[r²SCAN+D3(BJ)] ZrTiPt2Te8 (P2/m), Bi substituting for Te (site 2 of 4), 6.25% Bi: a-axis lattice constant = 6.886 angstrom, b = 3.970 angstrom, unit-cell parameter c = 11.99 angstrom, average distance from the dopant site to its 3 nearest neighbors = 2.773 angstrom, change in average atomic volume = 0.482 %
[PBE] Mo3TlTe3 (P63/m), Te-site Se, 8.33% Se-doped: a-axis lattice constant = 9.719 angstrom, unit-cell parameter c = 4.599 angstrom, average distance from the dopant site to its 4 nearest neighbors = 2.670 angstrom, change in average atomic volume = -0.590 %
[PBE] TiC (Immm): density of states N(E) averaged over approximately EF ± 0.4 eV = 0.163 states/eV per atom, Drude ħω_p (rms average over x, y and z) = 3.600 eV, direction-averaged resistivity scaling figure of merit (ρ0λ) = 23.18 10⁻¹⁶ Ω m²
[PBE+D3(BJ)] ordered In0.25Ga0.75Se (P3m1), Ga-site Zn (site 2 of 3), sublattice concentration 1/12: a-axis lattice constant = 3.856 angstrom, unit-cell parameter c = 15.75 angstrom, average distance from the dopant site to its 4 nearest neighbors = 2.453 angstrom, change in average atomic volume = -0.993 %
[PBEsol] Mg4Zn3O7 (Cm), neutral Zn vacancy (site 3 of 3), 28-atom host supercell: mean radial shift ⟨Δr⟩ of the defect's first neighbours (negative if inward) = 0.128 angstrom, largest displacement of a host atom = 0.169 angstrom
[PBE+D3(BJ)] SnZnTe2 (R3m), Hg substituting for Zn, 1 in 7: calculated width of the largest electronic gap close to EF = 0.226 eV, calculated occupied-unoccupied gap = 0.226 eV
[r2SCAN] KIn4 (I4/mmm), K-site Cs, sublattice concentration 1/5: density of states N(E) averaged over approximately EF ± 0.4 eV = 0.340 states/eV per atom
[SevenNet-l3i5 (machine-learned potential)] IrCoNiSi6 (I4mm), (100) surface, 5.8 Å film: surface energy = 1.41 J m-2
[LDA] Cd6S3SeTe2 (P3m1), neutral Se-on-Te antisite (site 1 of 2), 36-atom cell: calculated occupied-unoccupied gap = 0.000 eV
[PBE] perovskite KTaO3, neutral K vacancy, 40-atom host supercell (remark: doubtful): total magnetization of the cell = 0.121 Bohr magnetons, maximum site-projected spin moment = 0.005 Bohr magnetons
[PBE] ordered Hf0.8Zr0.2N (Immm), (010) surface, 9.1 Å thin film: mean nearest-neighbour (NN) spacing = 2.192 angstrom, film thickness (nucleus to nucleus) = 6.960 angstrom, smallest interatomic separation = 2.110 angstrom
[MACE-MPA-0 (machine-learned potential)] rutile GeO2 (P42/mnm), neutral Ge vacancy, Ge-rich limit, 24-atom supercell: defect formation energy = 10.69 eV
[PBE] Ti3Ta3Ru4Cu2 (P-3m1): volume per atom = 15.2 Å³/atom
[PBEsol] Ta2TiC3 (P-3m1), (10-10) surface, 5.4 Å film: electron work function = 4.49 eV
[PBE+D3(BJ)] tetragonal AgI (P4/nmm), sheet, 1 layer: VBM depth below vacuum = 5.63 eV
[rev-vdW-DF2] PbGe (F-43m), Ge-site Sb, sublattice concentration 1/16: substitution energy = -0.13 eV
[r2SCAN] ZnCdGeSiO6 (R3), Si-site Ga, sublattice concentration 1/4: a-axis lattice constant = 4.994 angstrom, unit-cell parameter c = 14.38 angstrom, average distance from the dopant site to its 6 nearest neighbors = 1.975 angstrom, change in average atomic volume = 1.327 %
[SevenNet-0 (machine-learned potential)] LaAu (Cmcm), (010) surface, 17.0 Å thin film: surface energy = 0.39 J m-2
[MS2] MgZnTe2 (R3m), (11-20) surface, 8.8 Å film: conduction band minimum below the vacuum level = 3.26 eV
[LDA] Ga4Se3S (P3m1), neutral Ga-on-Se antisite (site 1 of 3), 32-atom cell (remark: doubtful: the moment doesn't fit the electron count, so bands are partly filled on this k-mesh): total magnetization of the cell = 0.556 Bohr magnetons, maximum site-projected spin moment = 0.176 Bohr magnetons
[PET-OMat-S (machine-learned potential)] Al5P2As2Sb (Imm2), neutral P vacancy (site 2 of 2), 30-atom cell, from the pure elements: defect formation energy = 4.02 eV
[PBEsol] InGaTe5 (I-4) (remark: doubtful): electron effective mass m* = 0.17 m_e
[r2SCAN] Pt2RuNiSi4 (Pm): density of states N(E) averaged over approximately EF ± 0.4 eV = 0.306 states/eV per atom
[PBEsol+D3] GeSi3C3Sn (P3m1), (11-20) surface, 8.5 Å thin film: density of states N(E) averaged over approximately EF ± 0.2 eV = 0.301 states/eV per atom
[PBEsol] ordered AlP0.5Sb0.5 (R3m), (11-20) surface, 6.2 Å thin film: electron work function = 5.13 eV
[PBE] HfZrGe2O8 (I-4), neutral O vacancy (site 1 of 2), 24-atom simulation cell, with respect to the elemental phases (remark: doubtful: it includes the strain energy of another functional's geometry): defect formation energy = 3.61 eV
[CHGNet 0.3.0 (machine-learned potential)] NbO2 (C2/m), (100) surface, 12.4 Å film: surface energy = 0.91 J m-2
[PBEsol] Na3Cl2I (P-3m1), (10-10) surface, 11.0 Å film (remark: doubtful: it includes the strain energy of another functional's geometry): surface energy = 0.38 J m-2
[PBE] Ga2AlAsSb2 (P3m1), (11-20) surface, 6.5 Å thin film: conduction band minimum below the vacuum level = 4.64 eV
[PBE] TiMoC (P3m1), (11-20) surface, 4.5 Å thin film: surface energy = 2.91 J m-2
[PBE] orthorhombic PtSi, (100) surface, 8.5 Å thin film: density of states N(E) averaged over approximately EF ± 0.2 eV = 0.331 states/eV per atom
[PBE] Cr3Si (Fm-3m), (110) surface, 6.0 Å film (remark: doubtful: it includes the strain energy of another functional's geometry): surface energy = 2.40 J m-2